1. brüggenite (Ca(IO3)2·H2O): r²SCAN0, of the electrons alone, at long wavelengths birefringence Δn 0.054, refractive index n 1.738 [experiment: refractive index 1.7985 (brueggenite, at 589 nm)]
2. Cs2AgScCl6 (space group Fm-3m): r²SCAN E_f -2.10 eV atom⁻¹
3. Mg5VO6 (space group C2/m): r²SCAN+U shear modulus 129 GPa, modulus of elasticity 309 GPa
4. Y2Zn3 (space group Cmcm): r²SCAN E_f -0.40 eV atom⁻¹
5. Mg3TeO6 (space group R-3): G0W0 with spin-orbit coupling calculated electronic band gap 6.49 eV
6. ZnAl5O8 (space group F-43m): r²SCAN net magnetization 0.00 μB per atom
7. Al2SbAs (space group I-42d): HSE06 calculated direct gap Eg^dir 1.83 eV, calculated electronic band gap Eg with SOC included 1.68 eV
8. Ba2Sc2O5 (space group Pbam), (100) facet: r²SCAN E_surf 0.94 J/m^2
9. PbCu2CdTe3S (space group Cm), (110) facet: r²SCAN+rVV10 E_surf 0.41 J/m^2
10. Ba4SI3 (space group R-3m): r²SCAN, from the Fermi surface ⟨ωp⟩ 3.06 eV
11. L12 MnNi3: r²SCAN+DMFT at 600 K with a fixed double counting, paramagnetic, from the conductivity under 0.5 eV plasma energy from the DMFT conductivity integrated up to 0.5 eV 4.82 eV
12. CaB2C6 (space group Amm2), wavelength: 850, thickness: 800, diameter: 10, bias: 2.8, gap: HSE06, bands: hse06: AMSET (on HSE06's bands) electron mobility (μe) in the PD 504.8 cm²/(V s), μp in the photodiode 630.1 cm²/(V s)
13. AgV2O6 (space group P-1): r²SCAN+U phonon mean free path at 50% cumulative lattice thermal conductivity at 300 K (BTE, r2SCAN+U) 10.5 nm, four-phonon contribution to the total scattering rate of heat-carrying phonons at 300 K (BTE, r2SCAN+U) 6.9 %
14. CrZrO4 (space group I4_1/a): r²SCAN+U E_f -2.86 eV atom⁻¹
15. CaCoRhSi2 (space group I-4m2): r²SCAN mass per unit volume 5.45 g/cm3, energy relative to competing phases 21 meV atom⁻¹, energy of cohesion 5.08 eV atom⁻¹, total DOS at the Fermi energy 0.31 per eV per atom
16. FeCoGa (space group P-3m1): r²SCAN E_f -0.14 eV atom⁻¹